First-principles data

- AgHg2BSe4 (I-4), Au substituting for Ag, 1 in 4: PBEsol ΔE_sub 0.4 eV
- Zr2InC (No. 166), Ag_{In}, 1 in 7: r²SCAN ΔE_sub 1.1 eV
- Fe2Pt (No. 227), Ag_{Pt}, 1 in 8: PET-OMat-S (machine-learned potential) ΔE_sub 1.0 eV
- K2NiF4-type barium orthostannate, C_{O} (next to 1 Sn), 1 in 20: r²SCAN+rVV10 (remark: doubtful: it includes the strain energy of another functional's geometry) ΔE_sub 8.0 eV
- Na2PdH4 (No. 139), Fe_{Pd}, 1 in 4: HSE06 (remark: doubtful: it includes the strain energy of another functional's geometry) ΔE_sub 1.9 eV
- BaPd3Ge (Imma), Ga substituting for Ge, 1 in 6: r²SCAN ΔE_sub 0.0 eV
- 4H-tin disulfide, Mo_{Sn}, 1 in 8: HSE06 (remark: doubtful: it includes the strain energy of another functional's geometry) ΔE_sub 0.0 eV
- LaSbP2 (Cm), Ba substituting for La, 1 in 9: PBEsol ΔE_sub 1.8 eV
- molybdenum (Mo), Ce_{Mo}, 1 in 32: PBEsol (remark: doubtful) ΔE_sub 1.3 eV
- cubic antiperovskite Ca3GeO (No. 221), As_{Ge}, 1 in 8: PBEsol+D3(BJ) (remark: doubtful: it includes the strain energy of another functional's geometry) ΔE_sub -0.7 eV
- TaWMo2Se8 (No. 44), substitutional vanadium impurity at the Mo site, 1 in 4: LDA (remark: doubtful: it includes the strain energy of another functional's geometry) ΔE_sub 0.0 eV
- CdHgTe2 (P3m1), Cu substituting for Cd (site 3 of 3), 1 in 9: PBEsol ΔE_sub 1.1 eV
- Zn3Al2Sn3N8 (No. 81), Sc_{Al} (site 2 of 2), 1 in 4: r²SCAN ΔE_sub -0.5 eV
- Co2P2O7 (C2/m), Bi substituting for Co, 1 in 6: HSE06 (remark: doubtful: it includes the strain energy of another functional's geometry) ΔE_sub 3.7 eV
- gray tin (tin), Na_{Sn}, 1 in 32: PBEsol ΔE_sub 1.4 eV
- Ca2MgSe3 (No. 71), P_{Se} (site 2 of 2), 1 in 15: r²SCAN ΔE_sub 3.2 eV
- Hg5ZnS6 (No. 156), Ag_{Hg} (site 2 of 5), 1 in 20: r²SCAN ΔE_sub 0.7 eV
- ZrIBr2 (Amm2), Se substituting for Br (site 1 of 3), 1 in 16: rVV10 ΔE_sub 0.4 eV
- Ti2TaZn6 (No. 191), Ag_{Zn}, 1 in 18: r²SCAN+SOC (remark: doubtful: it includes the strain energy of another functional's geometry) ΔE_sub 0.9 eV
- CuInHfSe4 (Imma), Cd substituting for Cu, 1 in 4: PET-OMat-S+D3(BJ) (machine-learned potential) ΔE_sub -0.4 eV
- ScCu5Ga7 (No. 8), Al_{Ga} (next to 4 Cu, 9 Ga and 1 Sc), 1 in 14: HSE06 ΔE_sub 0.0 eV
- PdGeSe3 (No. 12), Al_{Ge}, 1 in 6: rVV10 ΔE_sub -0.9 eV
- Cd3Zn4S3Te4 (R3m), Bi substituting for S (site 2 of 3), 1 in 9: GAM (remark: doubtful: it includes the strain energy of another functional's geometry) ΔE_sub 2.6 eV
- MgAlB4 (No. 191), Tl_{Al}, 1 in 4: r²SCAN (remark: doubtful) ΔE_sub 5.6 eV
- Sc4BiAs2 (P21/m), Pb substituting for Bi, 1 in 4: HSE06 ΔE_sub 0.6 eV
- tetragonal silver indium sulfide, Se_{In}, 1 in 8: PET-OMat-S (machine-learned potential) ΔE_sub 3.2 eV
- Y3NiIn2Ga3 (No. 157), Al_{Ga}, 1 in 9: r²SCAN ΔE_sub -0.1 eV
- In4P2AsSb (No. 8), C_{As} (site 2 of 2), 1 in 6: HSE06 (remark: doubtful: it includes the strain energy of another functional's geometry) ΔE_sub 3.3 eV
- Ta3CN2 (No. 187), Si_{C}, 1 in 8: MACE-MPA-0 (machine-learned potential) ΔE_sub 2.8 eV
- silicon diselenide (SiSe2) (No. 14), Cr_{Si} (site 1 of 2), 1 in 8: HSE06+D3(BJ) ΔE_sub 1.0 eV
- In6GaP5As2 (No. 8), Te_{As} (site 1 of 2), 1 in 6: PBEsol ΔE_sub 0.6 eV
- TiPtS4 (No. 164), N_{S} (next to 3 Ti), 1 in 16: r²SCAN+D3(BJ) ΔE_sub 1.4 eV